| crystal | symmetry | case | method | result | observed |
|---|---|---|---|---|---|
| Ti₄AgC₃ | P6₃/mmc | substitutional B impurity at the C site (BC) (site 2 of 2), x_B = 5.56% | HSEsol | density of states within about 0.4 eV of the Fermi energy 0.329 states/eV per atom | - |
| CoFe | Pm3̄m | - | MS-PBEl | density of states within about 0.4 eV of the Fermi energy 0.551 states/eV per atom; spin polarization near the Fermi level -51.35 %; maximum spin magnetic moment on a single atom 2.882 μ_B | ordered moment = 3 μB (CuZn type, for Fe, ordered state) |
| Sr₂MgAg₃Bi₄ | P4̄m2 | neutral native Mg interstitial (Mgᵢ), 30-atom simulation cell | r2SCAN+SOC | density of states within about 0.4 eV of the Fermi energy 0.301 states/eV per atom | - |
| YRu2Ga2C | P4/mmm | Fe substituting for Ru, 1 in 8 | PBEsol | density of states within about 0.4 eV of the Fermi energy 0.477 states/eV per atom | - |
| Sc₄CoNi₃ | P4/mmm | substitutional Al impurity at the Ni site (AlNi) (site 2 of 2), 1 out of 12 | r2SCAN | density of states within about 0.4 eV of the Fermi energy 0.590 states/eV per atom; spin polarization near the Fermi level 5.04 %; maximum spin magnetic moment on a single atom 1.349 μ_B | - |
| AgInSbS₄ | Imma | substitutional Br impurity at the S site (BrS) (next to 1 Ag, 1 In and 2 Sb), 1 out of 16 | PBEsol | density of states within about 0.4 eV of the Fermi energy 0.301 states/eV per atom | - |
| Y₄InSnC₂ | P6̄m2 | neutral native Sn interstitial (Snᵢ), 32-atom simulation cell | OFR2 | density of states within about 0.4 eV of the Fermi energy 0.385 states/eV per atom | - |
| Ir2Pt | I4/mmm | - | r2SCAN+rVV10 | density of states within about 0.4 eV of the Fermi energy 1.137 states/eV per atom | - |
| Nb3Au | Pm-3n | Pt substituting for Nb, 1 in 24 | r2SCAN | density of states within about 0.4 eV of the Fermi energy 1.013 states/eV per atom | - |
| Ca₃PdAl₃Ge₂ | P31m | substitutional As impurity at the Ge site (AsGe), 1 out of 6 | PBEsol | density of states within about 0.4 eV of the Fermi energy 0.316 states/eV per atom | - |
| VWCr₂ | P4/mmm | - | PBEsol | density of states within about 0.4 eV of the Fermi energy 0.608 states/eV per atom | - |
| Ti₂MoPd | P4/mmm | substitutional W impurity at the Mo site (WMo), 1 out of 8 | r2SCAN+rVV10 | density of states within about 0.4 eV of the Fermi energy 0.693 states/eV per atom | - |